Calculated properties

At the HSE06 ΔSCF on r²SCAN geometries level, an In atom (with a share of the trapped electrons; neighbours O at 2.12, 2.20 and 2.20 Å; nearest metal In at 2.88 Å; 5.23 Å from the defect) at interstitial H (charge -1; as a hydroxyl; nearest metals In at 2.5 Å, Ga at 2.5 Å, Ga at 2.6 Å, Zn at 2.6 Å and In at 3.1 Å) in amorphous InGaZnO4 of low density (5.53 g/cm³) (remark: not checked against measurements; a learned potential made the glass; metals trap two of the electrons, and in HSE06 such forms are almost never as stable as charge +1; includes a lasting rearrangement of the glass; without the cell's charged background, about 0.2 eV higher per unit of positive charge) shows an In 3d XPS binding energy shift vs. the mean over In atoms in the defect-free film of -0.41 eV.